According to the study of a defect (r²SCAN, against HSE06's band edges), the point defect Cu_i in Sr12Al14O33 [I-4] has a ΔHf of the defect at EF = E_VBM + Eg/2 in its most favorable growth limit of 0.71 eV and an interstitial E_f at EF = Eg/2 (elemental chemical potential) of 0.71 eV.